Simulation summary

Within r2SCAN + transition-state theory with a kT/h prefactor, V_O near the a-HfO$_{2}$/a-In$_{2}$O$_{3}$ interface (0.5 Å into the amorphous In2O3 from interface 2, total charge +1, reaction: H in the O vacancy → the vacancy + H on a nearby anion) (remark: one path at one site in one model; the products have a lower arrangement; not checked against measurements) is found to have a log10 of the zero-point-corrected reverse rate per second (at 125 °C) of 7.2 and a log10 of the zero-point-corrected reverse rate per second (at 400 °C) of 9.8.
an O dangling bond (backed by one Si) near the interface of SiO2 on Si0.75Ge0.25(001) strained to Si (5.3 Å into the amorphous SiO2 from interface 1, total charge 0, reaction: O-H + H′2 → O-H′ + HH′) was studied in HISS + transition-state theory with a kT/h prefactor (remark: one path at one site in one model; the products have a lower arrangement; the same calculation in HSE06 missed its lab check), where its log10 of the zero-point-corrected reverse rate per second (at 125 °C) equals -25.9 and its log10 of the zero-point-corrected reverse rate per second (at 400 °C) equals -9.8.
a Si dangling bond (backed by three Si) near the interface of SiO2 on Si(001) (model 3) (0.8 Å into the Si from interface 2, total charge +1, reaction: Si-H + H in a bond of the channel → bare Si + H2) was studied in r2SCAN + transition-state theory with a kT/h prefactor (remark: one path at one site in one model; the H2 is bound to the site; the same calculation in HSE06 missed its lab check), where its log10 of the zero-point-corrected reverse rate per second (at 125 °C) equals 9.4 and its log10 of the zero-point-corrected reverse rate per second (at 400 °C) equals 11.1.
a missing O atom near the interface of noncrystalline Al$_{2}$O$_{3}$ with the β-Ga$_{2}$O$_{3}$(-201) surface (5.0 Å into the amorphous Al2O3 from interface 1, total charge +1, reaction: H in the O vacancy → the vacancy + H on a nearby anion) was studied in HISS + transition-state theory with a kT/h prefactor (remark: one path at one site in one model; not checked against measurements), where its log10 of the zero-point-corrected reverse rate per second (at 125 °C) equals 5.6 and its log10 of the zero-point-corrected reverse rate per second (at 400 °C) equals 8.8.
Within r2SCAN + transition-state theory with a kT/h prefactor, V_O near the a-HfO$_{2}$/a-InGaZn$_{4}$O$_{7}$ interface (1.8 Å into the amorphous HfO2 from interface 1, total charge +2, reaction: H in the O vacancy + H on a nearby anion → the vacancy + H2) (remark: one path at one site in one model; may include a change elsewhere in the stack; not checked against measurements) is found to have a log10 of the zero-point-corrected reverse rate per second (at 125 °C) of 2.3 and a log10 of the zero-point-corrected reverse rate per second (at 400 °C) of 6.9.
regular O site near the interface between amorphous In$_{3}$GaZn$_{2}$O$_{8}$ and amorphous HfO$_{2}$ on top of it (2.8 Å into the amorphous In3GaZn2O8 from interface 2, total charge +1, reaction: O-H → H on another O, sought towards the channel's middle) was studied in r2SCAN + transition-state theory with a kT/h prefactor (remark: one path at one site in one model; an end point may not be fully relaxed; the products have a lower arrangement; not checked against measurements), where its log10 of the zero-point-corrected reverse rate per second (at 125 °C) equals 8.8 and its log10 of the zero-point-corrected reverse rate per second (at 400 °C) equals 10.7.
Within r2SCAN + transition-state theory with a kT/h prefactor, a Si dangling bond (three Si back bonds) near the interface of HfO$_{2}$/SiO$_{2}$/Si(001) (0.4 Å into the Si from interface 1, the upper (001) face of Si against SiO2, total charge +1, reaction: Si-H + H on an anion → bare Si + H2) (remark: one path at one site in one model; the products have a lower arrangement; the same calculation in HSE06 missed its lab check) is found to have a log10 of the zero-point-corrected reverse rate per second (at 125 °C) of 2.3 and a log10 of the zero-point-corrected reverse rate per second (at 400 °C) of 6.9.
V_O near the a-Al$_{2}$O$_{3}$/a-InGaZnO$_{4}$ interface (0.6 Å into the amorphous Al2O3 from interface 1, total charge 0, reaction: the O vacancy + H2 → 2 H on its cations) was studied in r2SCAN + transition-state theory with a kT/h prefactor (remark: one path at one site in one model; may include a change elsewhere in the stack; its electrons have left the vacancy; not checked against measurements), where its log10 of the zero-point-corrected reverse rate per second (at 125 °C) equals 2.2 and its log10 of the zero-point-corrected reverse rate per second (at 400 °C) equals 6.8.
near-interface Si dangling bond (back bonds: 2 N, 1 O) in Si$_{4}$O$_{5}$N$_{2}$ on Si(001) (4.1 Å into the amorphous Si4O5N2 from interface 1, total charge 0, reaction: Si-H → bare Si + H on a nearby anion) was studied in HSE06 + transition-state theory with a kT/h prefactor (remark: one path at one site in one model; an end point may not be fully relaxed; more than one step, with one saddle converged; not checked against measurements), where its log10 of the zero-point-corrected reverse rate per second (at 125 °C) equals -3.3 and its log10 of the zero-point-corrected reverse rate per second (at 400 °C) equals 3.5.
Within r2SCAN + transition-state theory with a kT/h prefactor, an O vacancy near the interface of amorphous SiO2 on amorphous InGaZnO4 (model 2) (0.5 Å into the amorphous InGaZnO4 from interface 1, total charge +2, reaction: H in the O vacancy + H on a nearby anion → the vacancy + H2) (remark: one path at one site in one model; not checked against measurements) is found to have a log10 of the zero-point-corrected reverse rate per second (at 125 °C) of 2.1 and a log10 of the zero-point-corrected reverse rate per second (at 400 °C) of 6.7.
Within HISS + transition-state theory with a kT/h prefactor, a near-interface C dangling bond with three Si back-bonds at Al$_{2}$O$_{3}$/4H-SiC(0001) (1.0 Å into the 4H-SiC from interface 2, the C face, (000-1), of 4H-SiC against Al2O3, total charge 0, reaction: among the atoms of C• + H2, a step that breaks C-H and Al-H and forms C-H, Al-H and Al-H) (remark: one path at one site in one model; a more direct path may be much lower; the dangling bond's spin starts on another atom; an end point may not be fully relaxed; more than one step, with one saddle converged; the same calculation in HSE06 missed its lab check) is found to have a log10 of the zero-point-corrected reverse rate per second (at 125 °C) of 5.3 and a log10 of the zero-point-corrected reverse rate per second (at 400 °C) of 8.6.
a regular Si-O bond near the interface of SiO2 on Si0.5Ge0.5(001) strained to Si (0.6 Å into the Si0.5Ge0.5 from interface 1, total charge 0, reaction: Si-O + H2 → Si-H + H-O) was studied in HSE06 + transition-state theory with a kT/h prefactor (remark: one path at one site in one model; not checked against measurements), where its log10 of the zero-point-corrected reverse rate per second (at 125 °C) equals 5.2 and its log10 of the zero-point-corrected reverse rate per second (at 400 °C) equals 8.6.
Within r2SCAN + transition-state theory with a kT/h prefactor, DB_Si (Ge2O back-bond configuration) near the Si$_{0.75}$Ge$_{0.25}$(001)/SiO$_{2}$/HfO$_{2}$ interface (Si$_{0.75}$Ge$_{0.25}$ at the in-plane lattice constant of Si) (0.4 Å into the Si0.75Ge0.25 from interface 4, the lower (001) face of Si0.75Ge0.25 against SiO2, total charge 0, reaction: Si-H + H2O → Si-OH + H2) (remark: one path at one site in one model; the products have a lower arrangement; not checked against measurements) is found to have a log10 of the zero-point-corrected reverse rate per second (at 125 °C) of -5.0 and a log10 of the zero-point-corrected reverse rate per second (at 400 °C) of 2.6.
Within r2SCAN+rVV10 + transition-state theory with a kT/h prefactor, a Ga dangling bond (backed by two As and one O) near the interface of Al2O3 on cation-terminated In0.5Ga0.5As(001) (0.5 Å into the In0.5Ga0.5As from interface 2, the lower cation-terminated (001) face of In0.5Ga0.5As against Al2O3, total charge 0, reaction: Ga• + HCl → Ga-Cl + H) (remark: one path at one site in one model; the dangling bond's spin starts on another atom; the released atom ends up bonded, not free; the products have a lower arrangement; not checked against measurements) is found to have a log10 of the zero-point-corrected reverse rate per second (at 125 °C) of -0.1 and a log10 of the zero-point-corrected reverse rate per second (at 400 °C) of 5.4.
Within HISS + transition-state theory with a kT/h prefactor, an O vacancy near the interface of amorphous HfO$_{2}$ on one-layer WS$_{2}$ (1.1 Å into the amorphous HfO2 from interface 1, total charge +2, reaction: H in the O vacancy + H on a nearby anion → the vacancy + H2) (remark: one path at one site in one model; may include a change elsewhere in the stack; not checked against measurements) is found to have a log10 of the zero-point-corrected reverse rate per second (at 125 °C) of -2.3 and a log10 of the zero-point-corrected reverse rate per second (at 400 °C) of 4.1.
Within HISS + transition-state theory with a kT/h prefactor, a Ga dangling bond (backed by two As and one O) near the interface of Al2O3 on Ga-terminated GaAs(001) (0.8 Å into the GaAs from interface 1, the upper cation-terminated (001) face of GaAs against Al2O3, total charge +1, reaction: Ga-H → bare Ga + H in a nearby bond) (remark: one path at one site in one model; the bonds that change differ from those named; the products have a lower arrangement; not checked against measurements) is found to have a log10 of the zero-point-corrected reverse rate per second (at 125 °C) of 10.2 and a log10 of the zero-point-corrected reverse rate per second (at 400 °C) of 11.6.